rubidium hexabromotitanate(IV) (Rb2TiBr6) (No. 225); HSE06; computed width of the largest electronic gap close to E_F: 2.656 eV; computed E_LUMO − E_HOMO: 2.656 eV
CrPd9Au2 intermetallic (No. 123); PBEsol+DMFT (remark: not the ground state); max. long-lived d moment (PM state): 4.088 μ_B; max. instantaneous d moment: 4.216 μ_B
V9Te8 (P1); PBEsol; theoretical density: 7.272 g cm⁻³; mean nearest-neighbor separation: 2.564 Å; lattice parameter a: 6.995 Å; length of lattice vector b: 7.098 Å; c-axis length: 7.352 Å; mean separation ⟨d⟩ between tellurium and its 5 closest neighbors: 2.721 Å
NbNi3 intermetallic, (0001) film, roughly 13 Å in thickness, outermost Nb sites occupied by V; PBEsol; work function φ: 5.01 eV